Simulation summary

Formula & Case & Theory & Volume per cation site [Å³] \\
\hline
tetragonal (P42/nmc) ZrO2 with Sc on 6.25% of the cation sites and H on 3.12% of the anion sites & stress-free, one quasi-random Zr30Sc2O62H2 cell & r²SCAN+rVV10 & 33.41 \\